Simulation summary

MgPb2Sn2S5 [R3m], (11-20) surface, 8.0 Å film; LDA; electron affinity: 3.42 eV
Cu2SiS3 [Cmc21], (110) surface, 16.3 Å film; HSE06; electron affinity: 3.50 eV
Sn2GeS2Se4 [C2/m], sheet, 2 layers; r2SCAN+D3(BJ); electron affinity: 5.51 eV
FeSeS [P2_13], (001) face, 13.8 Å film; PBEsol; electron affinity: 4.66 eV
YMoN3 [Ama2], (010) face, 14.4 Å film; HSEsol; electron affinity: 3.20 eV
In4GaAs5 [I-4], (100) face, 14.2 Å film; HSEsol; electron affinity: 3.71 eV
Li5NBr2 [Immm], (010) face, 6.0 Å film; r²SCAN; electron affinity: 1.89 eV
InGa2AlSe6 [C2/c], (110) face, 8.4 Å film; PBEsol; electron affinity: 4.60 eV
MgCdO2 [Pmmn], (001) face, 12.8 Å film; PBEsol; electron affinity: 4.56 eV
Cd2Hg3S3Se2 [Imm2], (010) surface, 4.2 Å film; r2SCAN+D3(BJ)-ATM; electron affinity: 4.11 eV
Cs2TeO2F4 [C2/m], (010) surface, 12.5 Å film; HSE06; electron affinity: 2.13 eV
BaAgAsTe3 [P2_1/m], (110) face, 3.9 Å film; PBEsol; electron affinity: 3.64 eV
BaTa2O6 [C2/m], (010) face, 7.8 Å film; r2SCAN+D3(BJ)-ATM; electron affinity: 2.17 eV
SrScAgTe3 [P21/m], (100) surface, 16.2 Å film; PBEsol; electron affinity: 4.64 eV
Cd4HgO5 [C2/m], (100) surface, 4.8 Å film; r2SCAN+D3(BJ); electron affinity: 4.37 eV
La2Se3 [R-3c], (0001) surface, 6.5 Å film; r²SCAN; electron affinity: 2.33 eV
Cu2SnCl6, sheet; LDA; electron affinity: 5.31 eV
InGaP2 [Cm], (010) face, 10.0 Å film; r²SCAN; electron affinity: 4.13 eV
AgInSTe [Cc], (010) face, 8.6 Å film; LDA; electron affinity: 4.51 eV
SbAt3 [R-3], nanosheet, 3 layers; rVV10; electron affinity: 4.34 eV
Ga2Al3N5 [C2/m], (010) surface, 8.2 Å film; HSEsol; electron affinity: 2.17 eV
CaAg2S2 [P-3m1], (11-20) face, 6.2 Å film; TM; electron affinity: 3.68 eV
PbVO3Cl [Pnma], (001) face, 7.1 Å film; HISS+SOC; electron affinity: 4.57 eV
high-pressure UO3, (100) face, 13.0 Å film; r2SCAN+SOC; electron affinity: 5.25 eV
NaLiSeO4 [I-4], (100) surface, 5.3 Å film; HSE06; electron affinity: 1.63 eV
BaCoTe2O8 [C2/m], (100) face, 8.4 Å film; HISS; electron affinity: 4.45 eV
BaPdO3 [C2/m], (100) face, 9.7 Å film; r2SCAN+rVV10; electron affinity: 2.21 eV
V3PO7, (11-20)-oriented film, about 8 Å thick (on the ordered crystal's own axes), with Ti for the outermost V; r²SCAN; electron affinity: 5.52 eV
BaCaTe4 [P4/nbm], (100) surface, 10.3 Å film; r2SCAN+D3(BJ)-ATM; electron affinity: 3.58 eV
BaTlSb [P6_3mc], (10-10) face, 12.6 Å film; r²SCAN; electron affinity: 2.78 eV
CrS2 [R3m], nanosheet, 3 layers; rVV10 (remark: doubtful); electron affinity: 5.25 eV
GdNbO4 [C2/c], (010) surface, 5.5 Å film; HISS; electron affinity: 2.41 eV